Computed values

According to PET-OMAD-S (machine-learned potential), In8P7As [Cm] has a volume of 26 Å³ per atom.
According to PET-MAD-S 1.6 (machine-learned potential), Y4AlN5 [R-3m] has a volume of 13 Å³ per atom.